DFT results

Calculations on Ca26RuC27Se9 in P3m1 with HSE06 yield a calculated band gap with SOC of 1.80 eV, a mass density of 3.06 g cm⁻³ and an energy relative to competing phases of 124 meV atom⁻¹.
With the study of doping limits (r2SCAN, against HSE06's band edges), we obtain for ThSn2O6 in #12 a Fermi-level limit for hole doping, measured upward from the top of the valence band of 1.38 eV and an n-type doping limit below the conduction band minimum of -0.13 eV.
With r2SCAN, we obtain for the (201) surface of Mo2ZnSi2 in #127 an electron work function of 4.74 eV.
Calculations on the (310) surface of CaCo3O6 in #63 with r2SCAN yield a r2SCAN molecular adsorption energy of H2 of -0.16 eV.
Calculations on magnesium orthovanadate (Mg3V2O8) in #64 with r2SCAN yield a hole self-trapping energy of 0.60 eV and an energy of the self-trapped hole level above the valence band maximum of 1.73 eV.
With HSE06, we obtain for CeSc3In4(BO3)8 in #148 (remark: the magnetic order is undecided) a magnetization M of 0.03 μ_B/atom.
Calculations on the (20-21) surface of Na3IrAu2Sn3 in P-62m with r2SCAN yield a surface energy of 0.67 J/m^2.
With r2SCAN, we obtain for the (332) surface of Zr2Ge in #140 a surface energy of 1.99 J/m^2.
With r2SCAN, we obtain for Zn2NiO4 in #91 (gap: HSE06, wavelength: 589, thickness: 500) a calculated Kane parameter Ep for the transition across the lowest direct bandgap of 0.30 eV.
Calculations on TaVMo2B4 in #6 with r2SCAN yield a magnetization M of 0.00 μ_B/atom.
With HSE06, we obtain for BaRh2Se4 in #59 a calculated energy gap of 1.65 eV.
With r2SCAN, we obtain for HoIrPb in P-62m (remark: 4f moments left out) a magnetization M of 0.00 μ_B/atom.